Q: What does r²SCAN give for hexagonal Ti₂SiGe [P-6m2, no. 187] (remark: doubtful: it includes the strain energy of another functional's geometry)?
A: The heat of formation is -0.44 eV per atom.

Task: estimate the GGA-PBEsol result for the (1 0 0) surface of tetragonal SnMg₂SiN₄ [I-4, no. 82] (9.4 Å thick layer).
Answer: nearest-neighbor distance averaged over all atoms 1.865 Å, slab thickness d between the centres of the outermost atoms 8.607 Å and shortest interatomic distance d_min 1.728 Å

Task: estimate the r²SCAN result for trigonal Sn₂Si₃C₄Ge [P3m1, no. 156] (remark: doubtful: it includes the strain energy of another functional's geometry).
Answer: heat of formation 0.44 eV per atom

Q: What does PET-OMat-S (machine-learned potential) give for a neutral Ga vacancy (3-fold site) in Ga2CS [R3m] (28-atom cell, from the pure elements)?
A: The formation energy E_f is 4.71 eV.

Task: estimate the rev-vdW-DF2 result for a 2D sheet of tetragonal SnCuS₂ [P4mm, no. 99] (2 monolayers).
Answer: nearest-neighbor distance averaged over all atoms 2.420 Å, height difference Δz between the highest and lowest atoms 5.787 Å and average spacing between adjacent layers 4.015 Å

Task: estimate the LDA result for the (1 0 1) surface of tetragonal dihafnium silicide (Hf₂Si) [I4/mcm, no. 140] (8.0 Å thick layer).
Answer: theoretical E_g 0.00 eV

Task: estimate the GGA-PBE result for F substituting for O (next to 1 Ge and 2 Si) in orthorhombic GeSiO₄ [Cmmm, no. 65] (1 out of 16).
Answer: theoretical largest E_g near the Fermi energy 1.923 eV and theoretical HOMO-LUMO gap 0.000 eV

Task: estimate the rev-vdW-DF2 result for monoclinic HfSSe [C2/m, no. 12].
Answer: hole effective mass (harmonic mean over directions) 0.263 m0

Q: What does AM05 give for the (001) surface of MnP-type NiSi [Pnma] (11.0 Å film)?
A: The vacuum work function is 4.25 eV.
Experimentally, NiSi (Pnma) has a work function of 4.84 eV.

Q: What does LDA give for tetragonal Ni₂FeMn [I-4m2, no. 119]?
A: The heat of formation is 0.01 eV per atom.

Task: estimate the r²SCAN result for the (0 0 1) surface of rock-salt silver monochloride (21.8 Å thick layer).
Answer: nearest-neighbor distance averaged over all atoms 2.755 Å, slab thickness d between the centres of the outermost atoms 19.59 Å and shortest interatomic distance d_min 2.716 Å

Q: What does PET-OMAD-S (machine-learned potential) give for the (1 0 0) surface of monoclinic WGeSi [C2/m, no. 12] (12.0 Å thick layer)?
A: The surface energy is 1.99 J/m2.